{"formula": "NH-terminated TiN(111) (1 ML of NH on the sites of the next N layer)", "case": "surface N atom (bonded to 3 Ti; accepting an H bond from N; 0.1 Å above the adsorbate-free surface's top heavy atom) beside reacted NF3 (split into F2HN (with H from the slab, with no bond to the surface) and F (on Ti)), coverage = 1.08/nm2", "xc": "RPBE ΔSCF on r2SCAN+rVV10 geometries", "remark": "its lab check passed, but had no case like this; an idealized termination; other products may be lower", "N 1s core-level binding energy relative to EF (calibrated against one experimental peak) [eV]": 395.85, "XPS chemical shift of N 1s from the substrate component [eV]": -1.37}